Q: What does r²SCAN+rVV10 give for orthorhombic ScOF [No. 59]?
A: The electron density of states mass is 4.2 m_e, the effective density of conduction states at 300 K is 2.1e+20 per cm³, the distance to the next conduction band is 0.00 eV, the hole mass is 1.7 m_e, the hole density of states mass is 3.6 m_e and the effective density of valence states at 300 K is 1.7e+20 per cm³.

Task: estimate the r²SCAN+U result for triclinic NaSn2MoF8 [No. 2].
Answer: electron density of states mass 0.57 m_e, effective density of conduction states at 300 K 1.1e+19 per cm³, distance to the next conduction band of its spin 1.04 eV, distance to the conduction bottom of the other spin 0.21 eV, hole mass 3.7 m_e and hole density of states mass 3.0 m_e

Q: What does r²SCAN+rVV10 give for triclinic C10H9BrCuNS [No. 2]?
A: The electron density of states mass is 6.7 m_e, the effective density of conduction states at 300 K is 4.3e+20 per cm³, the distance to the next conduction band is 0.12 eV, the hole density of states mass is 17 m_e, the effective density of valence states at 300 K is 1.7e+21 per cm³ and the distance to the next valence band is 0.59 eV.

Task: estimate the r2SCAN result for trigonal SrSn(SO4)2 [No. 147].
Answer: electron density of states mass 6.8 m_e, effective density of conduction states at 300 K 4.4e+20 per cm³, distance to the next conduction band 0.78 eV, hole mass 2.6 m_e, hole density of states mass 3.6 m_e and effective density of valence states at 300 K 1.7e+20 per cm³

Q: What does r²SCAN+rVV10 give for trigonal Sc2H2Br3Cl [No. 156]?
A: The electron density of states mass is 8.0 m_e, the effective density of conduction states at 300 K is 5.6e+20 per cm³, the distance to the next conduction band is 0.00 eV, the hole mass is 1.4 m_e, the hole density of states mass is 2.1 m_e and the effective density of valence states at 300 K is 7.6e+19 per cm³.

Task: estimate the r²SCAN+rVV10 result for monoclinic TiC2N6H12F6 [No. 12].
Answer: electron density of states mass 45 m_e, effective density of conduction states at 300 K 7.6e+21 per cm³, distance to the next conduction band 0.00 eV, hole mass 2.5 m_e, hole density of states mass 4.4 m_e and effective density of valence states at 300 K 2.3e+20 per cm³

Q: What does r²SCAN+U give for triclinic Cu3V2F12·12H2O [No. 2]?
A: The electron density of states mass is 15 m_e, the effective density of conduction states at 300 K is 1.5e+21 per cm³, the distance to the next conduction band of its spin is 0.00 eV, the distance to the conduction bottom of the other spin is 2.24 eV, the hole mass is 15 m_e and the hole density of states mass is 9.2 m_e.

Q: What does r²SCAN+U give for trigonal CeCr(AsO4)2 [No. 147]?
A: The electron density of states mass is 44 m_e, the effective density of conduction states at 300 K is 7.3e+21 per cm³, the distance to the next conduction band of its spin is 0.02 eV, the distance to the conduction bottom of the other spin is 0.85 eV, the hole density of states mass is 38 m_e and the effective density of valence states at 300 K is 5.9e+21 per cm³.

Q: What does r²SCAN+rVV10 give for monoclinic TlCdPS4 [No. 11]?
A: The electron density of states mass is 0.42 m_e, the effective density of conduction states at 300 K is 6.9e+18 per cm³, the distance to the next conduction band is 0.99 eV, the hole mass is 0.86 m_e, the hole density of states mass is 1.7 m_e and the effective density of valence states at 300 K is 5.4e+19 per cm³.

Task: estimate the r2SCAN result for ReO3-type UO3.
Answer: electron density of states mass 14 m_e, effective density of conduction states at 300 K 1.3e+21 per cm³, distance to the next conduction band 0.08 eV, hole mass 0.85 m_e, hole density of states mass 1.8 m_e and effective density of valence states at 300 K 6.2e+19 per cm³

Task: estimate the r²SCAN+U result for monoclinic Mg2CrO4 [No. 15].
Answer: electron density of states mass 2.7 m_e, effective density of conduction states at 300 K 1.1e+20 per cm³, distance to the next conduction band of its spin 0.00 eV, distance to the conduction bottom of the other spin 1.62 eV, hole mass 4.0 m_e and hole density of states mass 4.3 m_e

Q: What does r²SCAN+rVV10 give for monoclinic Bi3InSn2Se8 [No. 12]?
A: The electron density of states mass is 0.40 m_e, the effective density of conduction states at 300 K is 6.2e+18 per cm³, the distance to the next conduction band is 0.58 eV, the hole mass is 0.78 m_e, the hole density of states mass is 1.2 m_e and the effective density of valence states at 300 K is 3.3e+19 per cm³.

Q: What does r²SCAN+rVV10 give for monoclinic PbCu2(AsO4)(OH)3·2H2O [No. 14]?
A: The electron density of states mass is 20 m_e, the effective density of conduction states at 300 K is 2.2e+21 per cm³, the distance to the next conduction band of its spin is 0.00 eV, the hole mass is 30 m_e, the hole mass within layers is 30 m_e and the hole density of states mass is 12 m_e.

Task: estimate the r²SCAN+rVV10 result for Na2LiBr3 [Immm].
Answer: electron density of states mass 0.34 m_e, effective density of conduction states at 300 K 4.9e+18 per cm³, distance to the next conduction band 2.28 eV, hole mass 2.1 m_e, hole density of states mass 4.3 m_e and effective density of valence states at 300 K 2.3e+20 per cm³

Q: What does r2SCAN give for chlorosodalite (Na4Al3Si3O12Cl)?
A: The electron density of states mass is 0.51 m_e, the effective density of conduction states at 300 K is 9e+18 per cm³, the distance to the next conduction band is 1.80 eV, the hole mass is 12 m_e, the hole density of states mass is 14 m_e and the effective density of valence states at 300 K is 1.3e+21 per cm³.

Q: What does r²SCAN+rVV10 give for orthorhombic Cs3Na2Br5 [No. 71]?
A: The electron density of states mass is 0.37 m_e, the effective density of conduction states at 300 K is 5.7e+18 per cm³, the distance to the next conduction band is 0.63 eV, the hole mass is 3.1 m_e, the hole density of states mass is 2.7 m_e and the effective density of valence states at 300 K is 1.1e+20 per cm³.